## NiCr2TiO6 (nickel chromium titanium oxide) in R3, bismuth atom occupying a titanium lattice site, 1 in every 4 substituted
hybrid DFT (HSE06) results
substitutional energy: 8.21 eV

## WAl5 in P6322, Pd substituting for Al (site 3 of 3), 1 in 30
DFT (r2SCAN) results
substitutional energy: -0.66 eV

## epsilon-cobalt monosilicide, niobium atom occupying a silicon lattice site, 1 in every 16 substituted
DFT (PBEsol) results
substitutional energy: 1.84 eV

## B4 magnesium selenide, antimony atom occupying a selenium lattice site, 1 in every 24 substituted
DFT (PBEsol) results
substitutional energy: 3.45 eV

## Ag2CO3 in P21/m, Sn substituting for Ag, 1 in 12
DFT (PBEsol) results
substitutional energy: -0.80 eV

## beta-HfMo2O8 in C2/c, W substituting for Mo, 1 in 8
DFT-LDA results
remark: doubtful: it includes the strain energy of another functional's geometry
substitutional energy: -0.32 eV

## Mo2Ga2C (molybdenum gallium carbide) in P63/mmc, silicon atom occupying a molybdenum lattice site, 1 in every 16 substituted
r²SCAN+D3(BJ)-ATM results
remark: doubtful
substitutional energy: 2.78 eV

## Ag3PSe4 in Pmn21, bismuth atom occupying a silver lattice site (site 2 of 2), 1 in every 12 substituted
hybrid DFT (HSE06) results
remark: doubtful: it includes the strain energy of another functional's geometry
substitutional energy: 0.75 eV

## CdHg3Zn4Te8 (cadmium mercury zinc telluride) in Pmm2, aluminum atom occupying a mercury lattice site (site 2 of 2), 1 in every 6 substituted
DFT-LDA results
substitutional energy: 0.16 eV

## SrSn2 in P-3m1, Pb substituting for Sn, 1 in 18
DFT-LDA results
substitutional energy: 0.27 eV

## Mg2SiO4 (dimagnesium silicate) in P-3m1, beryllium atom occupying a silicon lattice site, 1 in every 6 substituted
r²SCAN-L results
remark: doubtful: it includes the strain energy of another functional's geometry
substitutional energy: 5.82 eV

## Mg2Pb5Se7 (magnesium lead selenide) in P-1, gold atom occupying a magnesium lattice site, 1 in every 4 substituted
DFT (PBEsol) results
substitutional energy: 3.01 eV

## intermetallic SrIr5Zn7 in C2, magnesium atom occupying a zinc lattice site (next to 4 Ir and 6 Zn), 1 in every 14 substituted
hybrid DFT (HSE06) results
substitutional energy: 0.15 eV

## Ba3ZrTa2O9 in P4/mmm, N substituting for O (site 2 of 4), 1 in 18
hybrid DFT (HSE06) results
substitutional energy: 2.42 eV

## AgCuCdSiS4 in I-4, gold atom occupying a cadmium lattice site, 1 in every 4 substituted
DFT (r2SCAN) results
substitutional energy: 1.94 eV

## KGaH (potassium gallium hydride) in C2/m, rubidium atom occupying a potassium lattice site, 1 in every 24 substituted
MACE-MPA-0 (machine-learned potential) results
substitutional energy: 0.09 eV

## intermetallic Ag7In2Ga2Sn in Cmmm, platinum atom occupying a silver lattice site (next to 8 Ag and 4 Sn), 1 in every 14 substituted
PET-MAD-S 1.6 (machine-learned potential) results
substitutional energy: -0.34 eV

## Y8PtGe3Te4 in R-3m, lutetium atom occupying an yttrium lattice site (next to 3 Ge and 3 Te), 1 in every 16 substituted
r²SCAN+rVV10+SOC results
remark: doubtful: it includes the strain energy of another functional's geometry
substitutional energy: 0.36 eV

## intermetallic Pd2Sn3 in P63/mmc, silver atom occupying a palladium lattice site, 1 in every 12 substituted
DFT (PBEsol) results
substitutional energy: 1.25 eV

## CeRh2Si2 in I4/mmm, Ir substituting for Rh, 1 in 10
DFT (PBEsol) results
substitutional energy: 0.04 eV

## cubic stannous telluride, zirconium atom occupying a tin lattice site, 1 in every 16 substituted
DFT (r2SCAN) results
remark: doubtful: the run may have ended in a false, metastable or unconverged electronic or spin state
substitutional energy: -0.13 eV

## Sr2Rh4Sn3Sb in C222, Ga substituting for Sn (5-fold site), 1 in 9
PET-OMat-S (machine-learned potential) results
substitutional energy: 0.06 eV

## ilmenite-type lithium metaniobate, iron atom occupying a lithium lattice site, 1 in every 8 substituted
DFT (PBEsol) results
substitutional energy: 3.84 eV

## intermetallic Ca3ScAu4 in P4/mmm, gallium atom occupying a gold lattice site (14-fold site), 1 in every 16 substituted
DFT (r2SCAN) results
remark: doubtful
substitutional energy: 0.76 eV

## In2AlAs3 (indium aluminum arsenide) in P63mc, tin atom occupying an indium lattice site (site 1 of 2), 1 in every 16 substituted
DFT-LDA results
remark: doubtful: it includes the strain energy of another functional's geometry
substitutional energy: 0.74 eV

## MoPt2Si3 in Pmc21, Ir substituting for Pt (10-fold site), 1 in 8
hybrid DFT (HSE06) results
substitutional energy: -0.10 eV

## La5Pb3C (lanthanum lead carbide) in P63/mcm, phosphorus atom occupying a carbon lattice site, 1 in every 4 substituted
r²SCAN+SOC results
substitutional energy: -3.15 eV

## Lu3Au3Sb4 in I-43d, P substituting for Sb, 1 in 16
MACE-MPA-0 (machine-learned potential) results
substitutional energy: 0.27 eV

## NaZr2AsTe2 in R-3m, tantalum atom occupying a zirconium lattice site, 1 in every 8 substituted
rev-vdW-DF2 results
remark: doubtful: it includes the strain energy of another functional's geometry
substitutional energy: 2.11 eV

## CaGe2O5 in Pbam, Au substituting for Ca, 1 in 4
DFT (r2SCAN) results
substitutional energy: 9.17 eV

## intermetallic CoPdNi6 in Cmmm, gold atom occupying a nickel lattice site (site 3 of 3), 1 in every 24 substituted
DFT (PBEsol) results
substitutional energy: 0.68 eV

## ordered PbSe0.5Te0.5 in P2/m, antimony atom occupying a selenium lattice site (site 2 of 2), 1 in every 6 substituted
DFT (r2SCAN) results
substitutional energy: 1.81 eV